According to DFT (r2SCAN), TiP-type ZrAs in P63/mmc has a rms displacement along one axis at 0 K (Zr) of 0.036 Å and a rms displacement along one axis at 0 K (As) of 0.037 Å. At the DFT (r2SCAN) level, chalcopyrite AgInS2 in I-42d, no. 122 shows a rms displacement along one axis at 0 K (Ag) of 0.057 Å, a rms displacement along one axis at 0 K (In) of 0.043 Å and a rms displacement along one axis at 0 K (S) of 0.055 Å. At the r2SCAN+rVV10 level, AcBr3 in P6_3/m, no. 176 shows a rms displacement along one axis at 0 K (Ac) of 0.034 Å and a rms displacement along one axis at 0 K (Br) of 0.047 Å. According to DFT (r2SCAN), YCu4Al8 in I4/mmm, no. 139 has a rms displacement along one axis at 0 K (Y) of 0.037 Å, a rms displacement along one axis at 0 K (Cu) of 0.044 Å and a rms displacement along one axis at 0 K (Al) of 0.052 Å. According to DFT (r2SCAN), Ca3AlN3 in Cmce, no. 64 has a rms displacement along one axis at 0 K (Ca) of 0.049 Å, a rms displacement along one axis at 0 K (Al) of 0.045 Å and a rms displacement along one axis at 0 K (N) of 0.059 Å. At the DFT (r2SCAN) level, ThFeAsN in P4/nmm shows a rms displacement along one axis at 0 K (Th) of 0.028 Å, a rms displacement along one axis at 0 K (Fe) of 0.046 Å, a rms displacement along one axis at 0 K (As) of 0.042 Å and a rms displacement along one axis at 0 K (N) of 0.054 Å. At the DFT (r2SCAN) level, chalcopyrite AgAlS2 in I-42d, no. 122 shows a rms displacement along one axis at 0 K (Ag) of 0.055 Å, a rms displacement along one axis at 0 K (Al) of 0.052 Å and a rms displacement along one axis at 0 K (S) of 0.053 Å. At the DFT (r2SCAN) level, LaYO2(CN2) in P3m1 shows a rms displacement along one axis at 0 K (La) of 0.032 Å, a rms displacement along one axis at 0 K (Y) of 0.036 Å, a rms displacement along one axis at 0 K (C) of 0.059 Å, a rms displacement along one axis at 0 K (O) of 0.056 Å and a rms displacement along one axis at 0 K (N) of 0.067 Å. At the DFT (r2SCAN) level, Cu3AuS2 in P1 shows a rms displacement along one axis at 0 K (Cu) of 0.057 Å, a rms displacement along one axis at 0 K (Au) of 0.040 Å and a rms displacement along one axis at 0 K (S) of 0.051 Å. At the r2SCAN+rVV10 level, In2Te5(I) in Cc shows a rms displacement along one axis at 0 K (In) of 0.047 Å and a rms displacement along one axis at 0 K (Te) of 0.045 Å. According to DFT (r2SCAN), AlCr5Se8 in F-43m has a rms displacement along one axis at 0 K (Al) of 0.051 Å, a rms displacement along one axis at 0 K (Cr) of 0.044 Å and a rms displacement along one axis at 0 K (Se) of 0.041 Å. According to DFT (r2SCAN), Sr2CrPaS6 in P2_1/c, no. 14 has a rms displacement along one axis at 0 K (Sr) of 0.047 Å, a rms displacement along one axis at 0 K (Cr) of 0.042 Å, a rms displacement along one axis at 0 K (Pa) of 0.028 Å and a rms displacement along one axis at 0 K (S) of 0.054 Å. At the r2SCAN+rVV10 level, BaSrVS4 in P2_1/m, no. 11 shows a rms displacement along one axis at 0 K (Ba) of 0.042 Å, a rms displacement along one axis at 0 K (Sr) of 0.049 Å, a rms displacement along one axis at 0 K (V) of 0.045 Å and a rms displacement along one axis at 0 K (S) of 0.060 Å. According to DFT (r2SCAN), Ba2SnOF6 in Cc, no. 9 has a rms displacement along one axis at 0 K (Ba) of 0.038 Å, a rms displacement along one axis at 0 K (Sn) of 0.033 Å, a rms displacement along one axis at 0 K (O) of 0.062 Å and a rms displacement along one axis at 0 K (F) of 0.068 Å. According to DFT (r2SCAN), Zn4Se3S in R3m has a rms displacement along one axis at 0 K (Zn) of 0.048 Å, a rms displacement along one axis at 0 K (Se) of 0.042 Å and a rms displacement along one axis at 0 K (S) of 0.050 Å. At the DFT (r2SCAN) level, AuRhS2 in R-3m, no. 166 shows a rms displacement along one axis at 0 K (Au) of 0.040 Å, a rms displacement along one axis at 0 K (Rh) of 0.031 Å and a rms displacement along one axis at 0 K (S) of 0.043 Å. At the DFT (r2SCAN) level, BeZnSi2As4 in I-4 shows a rms displacement along one axis at 0 K (Be) of 0.068 Å, a rms displacement along one axis at 0 K (Zn) of 0.045 Å, a rms displacement along one axis at 0 K (Si) of 0.047 Å and a rms displacement along one axis at 0 K (As) of 0.039 Å. At the r2SCAN+U level, delafossite CuFeO2 shows a rms displacement along one axis at 0 K (Cu) of 0.050 Å, a rms displacement along one axis at 0 K (Fe) of 0.040 Å and a rms displacement along one axis at 0 K (O) of 0.053 Å. According to r2SCAN+rVV10, CrTeSe4 in C2/m, no. 12 has a rms displacement along one axis at 0 K (Cr) of 0.043 Å, a rms displacement along one axis at 0 K (Te) of 0.038 Å and a rms displacement along one axis at 0 K (Se) of 0.043 Å. At the r2SCAN+U level, Ba2FeO3F in P4/nmm, no. 129 shows a rms displacement along one axis at 0 K (Ba) of 0.035 Å, a rms displacement along one axis at 0 K (Fe) of 0.039 Å, a rms displacement along one axis at 0 K (O) of 0.059 Å and a rms displacement along one axis at 0 K (F) of 0.075 Å. According to r2SCAN+U, CrTiSbO6 in P4_2nm, no. 102 has a rms displacement along one axis at 0 K (Cr) of 0.035 Å, a rms displacement along one axis at 0 K (Ti) of 0.038 Å, a rms displacement along one axis at 0 K (Sb) of 0.028 Å and a rms displacement along one axis at 0 K (O) of 0.052 Å. According to DFT (r2SCAN), InAl2N3 in Cc has a rms displacement along one axis at 0 K (In) of 0.033 Å, a rms displacement along one axis at 0 K (Al) of 0.042 Å and a rms displacement along one axis at 0 K (N) of 0.049 Å. According to DFT (r2SCAN), LaB2C2 in P4/mbm has a rms displacement along one axis at 0 K (La) of 0.032 Å, a rms displacement along one axis at 0 K (B) of 0.053 Å and a rms displacement along one axis at 0 K (C) of 0.052 Å. At the DFT (r2SCAN) level, chalcopyrite CuGaS2 in I-42d shows a rms displacement along one axis at 0 K (Cu) of 0.052 Å, a rms displacement along one axis at 0 K (Ga) of 0.042 Å and a rms displacement along one axis at 0 K (S) of 0.048 Å.